Calculated properties

| compound | system | functional | remark | electron work function [eV] |
|---|---|---|---|---|
| ZrTiP2Cl2 | 2D slab | DFT-LDA | doubtful | 5.80 |
| ZrSnSe4 | sheet | WC | - | 5.92 |
| WReS4 | sheet, -1% uniaxial strain along a shortest lattice vector | DFT (PBEsol) | - | 4.39 |
| Zr2TaNbS4Se4 | sheet, +1.5% biaxial strain in its plane | rev-vdW-DF2 | doubtful | 5.49 |
| molybdenum(IV) telluride (MoTe2) | 2D slab | WC | - | 4.58 |
| Ta2PdS6 | 2D slab, biaxial in-plane strain ε = +0.8% | r2SCAN meta-GGA | - | 5.56 |
| CoNiO4 | sheet, +2% uniaxial strain along a shortest lattice vector | DFT (PBE) | - | 7.66 |
| NbSn2SSe5 | 2D slab | DFT (PBEsol) | doubtful | 5.40 |
| WCSe | 2D slab | DFT (PBE) | - | 4.01 |
| WVS4 | sheet, -3% biaxial strain in its plane | DFT (PBE) | - | 5.76 |
| MoZrS4 | 2D slab | revPBE | - | 5.46 |
| vanadium(IV) selenide (VSe2) | 2D slab | DFT (PBE) | - | 5.01 |